Simulation summary

Ga3GeSr2Zn4 (P-4m2, tetragonal) by r²SCAN => states at the Fermi level per eV per atom of its element (Sr 4d) 0.39, states at the Fermi level per eV per atom of its element (Zn 3d) 0.016, states at the Fermi level per eV per atom of its element (Ga 4s) 0.064, states at the Fermi level per eV per atom of its element (Ga 4p) 0.52, states at the Fermi level per eV per atom of its element (Ge 4s) 0.058, states at the Fermi level per eV per atom of its element (Ge 4p) 0.49
Cs3VO3S (P21/m) by r²SCAN+rVV10 shifted to the HSE06 gap => refractive index at long wavelengths 1.88, electronic permittivity 3.52, refractive index at 589 nm 1.93, birefringence at long wavelengths 0.059, birefringence at 589 nm 0.085, Abbe number 24
As4Cs2GeMg3 (C222, orthorhombic) by HSE06 => calculated band gap 1.38 eV
CuLaNi2 (R-3m, rhombohedral) by r²SCAN => electrons per atom (filled shells, Cu 3d) 9.7, band centre from the Fermi level (filled shells, Cu 3d) -3.30 eV